Simulation summary

AlB$_5$N$_6$ in #189 was studied in PBE+D3(BJ), where its calculated band gap equals 3.78 eV.
A neutral Sc-site vacancy in scandium gallium aluminum oxide (ScGa$_2$AlO$_6$) in #146 (40-atom cell) was studied in GGA-PBEsol, where its average outward movement of the atoms coordinating the defect site equals 0.120 Å and its largest atomic shift in the host crystal equals 0.343 Å.
Within revPBE, Cd$_2$SSe in #166 (remark: doubtful) is found to have an average DOS within approximately ±0.2 eV of the Fermi level of 0.091 states/eV per atom.
A neutral Ta-site vacancy (site 2 of 4) in tantalum niobium nitride (Ta$_5$NbN$_6$) in #174 (36-atom cell) was studied in GGA-PBEsol, where its average DOS within approximately ±0.4 eV of the Fermi level equals 0.199 states/eV per atom.
Within GGA-PBEsol, the (101) surface of SrNi2Ge2 in I4/mmm (3.8 Å film) is found to have an average DOS within approximately ±0.2 eV of the Fermi level of 0.638 states/eV per atom.
Within RPBE, a (11$\bar{2}$0)-oriented Mg$_5$S$_4$Te surface in #166 (5.7 Å film) is found to have an electron affinity χ of 3.78 eV.
Within EAM (force field), the Ta-Ti-Mo compound TaTiMo$_{10}$ in #139 is found to have a B$_0$ of 242 GPa.
Within LDA, 1T-palladium ditelluride (remark: doubtful: it includes the strain energy of another functional's geometry) is found to have an enthalpy of formation of -0.28 eV atom⁻¹. Experiment gives PdTe2 (P-3m1) a formation enthalpy of -75.75 kJ/mol (298.15 K, solution calorimetry).
Within LDA, fluorite-type cobalt disilicide is found to have an average DOS within approximately ±0.4 eV of the Fermi level of 0.339 states/eV per atom.
Within HSE06@PBE, zirconium tetrachloride in #13 is found to have a calculated band gap of 5.17 eV.
Within GGA-PBE, a neutral I-site vacancy in Cs$_3$RbBr$_2$I$_2$ in #166 (32-atom cell) is found to have a total magnetic moment per cell of 0.927 Bohr magnetons and a maximum local spin moment of 0.010 Bohr magnetons.
The (11$\bar{2}$0) surface of In-Al-Bi compound InAlBi$_2$ in #166 (8.5 Å film) was studied in LDA (remark: doubtful: it includes the strain energy of another functional's geometry), where its specific surface energy equals 0.55 J m⁻².